[r2SCAN molecular dynamics] H-saturated (2×1) dimer surface of Si(100), one H per dimer atom, after 6.8 nm⁻² of H→Cl exchange, one impact of a neutral 25 eV Ar atom, normal-incidence trajectory, lateral offset 1.95 Å from Cl (1.9 Å above top) and 1.23 Å from Si (2.5 Å below top), T = 0 K (remark: not checked against measurements; a longer run might end differently; one trajectory, not a mean): final number of broken substrate bonds = 0.00